{"compound": "trigonal PtSeS", "space_group": "P3m1, No. 156", "method": "r²SCAN+D3(BJ)", "formation energy referenced to the P-3m1 phases of PtS2 and PtSe2 [meV/atom]": 11.64}
{"compound": "In4Ga4SSe7", "space_group": "P1", "system": "neutral Se interstitial, 32-atom cell, from the pure elements", "method": "optB88-vdW", "remark": "doubtful: it includes the strain energy of another functional's geometry", "E_form [eV]": 0.62}
{"compound": "NaScGe2O6 pyroxene(001) surface", "system": "5.3 Å slab", "method": "r²SCAN", "CBM depth below vacuum [eV]": 3.46}
{"compound": "Y4AgAl3 intermetallic", "system": "(110)-oriented film, approximately 10 Å thick, with Ga on the outermost Al sites", "method": "HISS", "average DOS within approximately ±0.2 eV of the Fermi level [states/eV per atom]": 0.500}
{"compound": "trigonal Ti3TaSn2 intermetallic", "space_group": "P-3m1, No. 164", "system": "(10-10) surface, 12.1 Å slab", "method": "vdW-DF-C09", "work function φ [eV]": 3.97}
{"compound": "Ta6MoW4Co", "space_group": "Imm2", "method": "r²SCAN", "volume per atom [Å3/atom]": 16.4}
{"compound": "tetragonal Zr4CoGa intermetallic", "space_group": "P4/mcc, No. 124", "system": "(101) surface, 8.3 Å slab", "method": "r²SCAN+rVV10", "remark": "doubtful: it includes the strain energy of another functional's geometry", "surface energy per unit area [J m⁻²]": 1.99}
{"compound": "Ru2CuAl6", "space_group": "C2/m", "system": "(100) surface, 12.5 Å film", "method": "r²SCAN", "work function φ [eV]": 3.98}
{"compound": "orthorhombic Cu2GeSe2Te(100) surface", "space_group": "Imm2, No. 44", "system": "4.0 Å slab", "method": "MACE-MPA-0 (machine-learned potential)", "surface energy per unit area [J m⁻²]": 0.22}
{"compound": "VPd5Au2", "space_group": "I4/mmm", "method": "r²SCAN", "average DOS within approximately ±0.2 eV of the Fermi level [states/eV per atom]": 0.649}
{"compound": "AuGaS2", "space_group": "Cc", "system": "(010) surface, 12.6 Å film", "method": "r²SCAN", "surface energy per unit area [J m⁻²]": 0.35}
{"compound": "tetragonal CaMg14Zr intermetallic", "space_group": "P4/mmm, No. 123", "method": "LDA", "average DOS within approximately ±0.4 eV of the Fermi level [states/eV per atom]": 0.595}